Simulation summary

formula & symmetry & case & method & m_h* (harmonic average over directions) [m₀] \\
\hline
monoclinic MgCd₂HgS₄ & Cm, No. 8 & with the lattice vectors of MgCd₂HgSe₄ & DFT-PBEsol & 0.277 \\